First-principles data

Q: What does r2SCAN-D4//ωB97X-D3(BJ) give for the gas-phase dissociative electron attachment e⁻ + Ag(PF3) → Ag + PF3⁻ (remark: not checked against measurements)?
A: The thermochemical threshold Eth(0 K) is 0.42 eV.

Q: What does B2GP-PLYP-D3(BJ)//ωB97X-D3(BJ) give for the gas-phase EI fragmentation pathway PHF2 + e⁻ → PHF + F⁺ + 2e⁻ (remark: not checked against measurements)?
A: The thermochemical threshold Eth(0 K) is 22.48 eV.